DFT results

We ran r2SCAN on Sr3B2N4 (space group Pm-3m) and found that its mass density is 3.81 g/cm^3, its signed distance to the hull of all other phases (positive above) is 6 meV atom⁻¹ and its crystal binding energy relative to isolated atoms is 5.38 eV/atom. In experiments on Sr3B2N4 (α, cubic, Im-3m), the density is 3.8 g/cm³ (calculated from X-ray cell).
We ran r²SCAN+U on BeTa12Mo11O48 (space group Fmm2) and found that its mass density is 7.79 g/cm^3 and its signed distance to the hull of all other phases (positive above) is 60 meV atom⁻¹.